Computed values

crystal; system; functional; remark; thermodynamic energy threshold E_thr at 0 K [eV]
gas-phase ion-pair process e⁻ + TaO2(OH) → TaO2⁺ + OH⁻ + e⁻; -; ωB97M-V//ωB97X-D3(BJ); not checked against measurements; 11.91
CoCl(CO)2⁻ formation through loss of neutral CO in DEA to gaseous CoCl(CO)3; -; PBE0-D3(BJ)//ωB97X-D3(BJ); "not checked against measurements; a ground state's spin is unsure"; -0.78
gas-phase dissociative ionization e⁻ + SiMeBr → SiMe⁺ + Br + 2 e⁻; -; B2GP-PLYP-D3(BJ)//ωB97X-D3(BJ); not checked against measurements; 10.76
gas-phase dissociative electron attachment e⁻ + AlMe(NMe2) → Al(NMe2) + CH3⁻; -; CCSD(T)//ωB97X-D3(BJ); not checked against measurements; 1.58
F⁻ production by DEA to gas-phase ScF3 with ScF2 as the neutral fragment; -; B2GP-PLYP-D3(BJ)//ωB97X-D3(BJ); not checked against measurements; 3.44
H-loss channel forming GeH(C2H4)⁻ in DEA to gaseous GeH2(C2H4); -; r²SCAN-D4//ωB97X-D3(BJ); not checked against measurements; 1.34
polar dissociation of an isolated MoO2H2 molecule to Mo(O)H2⁺ and O⁻ by electron impact; -; PBE0-D3(BJ)//ωB97X-D3(BJ); not checked against measurements; 13.26
the gas-phase dissociative ionization e⁻ + BBr3(thf) → BBr2(thf)⁺ + Br + 2 e⁻; thf: tetrahydrofuran; r²SCAN-D4//ωB97X-D3(BJ); not checked against measurements; 9.09